First-principles data

| Formula | Method | Work of separation [J/m²] | Shortest distance across [Å] | Interface dipole [eV] |
|---|---|---|---|---|
| Pnma NdScO3(001) on F-43m InP(110) | r2SCAN+rVV10 | 1.38 | 2.15 | -1.48 |